tetragonal SiS<sub>2</sub>, (110) facet, 8.0 Å film
functional: HSE06@PBE
VBM depth below vacuum: 7.52 eV

In<sub>2</sub>AlSb<sub>2</sub>As (space group Imm2), (010) facet, 19.9 Å film
functional: DFT (PBE)
VBM depth below vacuum: 4.41 eV

AlN (space group F-43m), (110) facet, 7.8 Å film
functional: HSE03
VBM depth below vacuum: 6.17 eV
observed: AlN (P63mc): ionisation energy 9.5 eV (air-exposed epitaxial film, unchanged after sputter and anneal, synchrotron ARUPS)

rock-salt AgCl (space group Fm-3m), (110) facet, 21.2 Å film
functional: DFT (PBE)
VBM depth below vacuum: 5.41 eV
observed: AgCl (Fm-3m): ionisation energy 6 eV (photoemission threshold)

Ga<sub>2</sub>AlAsSb<sub>2</sub> (space group Imm2), (100) facet, 8.6 Å film
functional: LAK
VBM depth below vacuum: 4.85 eV

SnGeSe4 (space group P2/m), sheet, 1 layer
functional: optB86b-vdW
VBM depth below vacuum: 5.86 eV

CsKBr2, (11-20) film, about 7 Å thick
functional: DFT (PBE)
VBM depth below vacuum: 5.41 eV

ordered W<sub>0.5</sub>Mo<sub>0.5</sub>S<sub>0.5</sub>Te<sub>1.5</sub> (space group Cm), nanosheet, 2 layers
functional: HSE06@PBE
remark: doubtful
VBM depth below vacuum: 5.19 eV